Simulation summary

LDA gives Hg4Se3S (Pm) (remark: doubtful: it includes the strain energy of another functional's geometry) an energy of mixing from HgS and HgSe in the Pnma structure of 4.514 meV/atom.
rev-vdW-DF2 predicts that Hg2SeS (#11) (remark: doubtful: the cell and its end members may not have kept one structure) has an energy of mixing from HgS and HgSe in the Pnma structure of 3.872 meV/atom.